First-principles data

At the r²SCAN+rVV10 level, the reaction BH3(g) + H* → BH2* + H2(g) (exchange with a surface group; the two bonds swap partners) at a surface Si atom on H-terminated Si(001)-(2×1) under +1.5% biaxial strain (cell cross-section 2.44 nm² parallel to the surface) shows a B-Si internuclear distance across the new bond in the optimized product structure of 1.92 Å.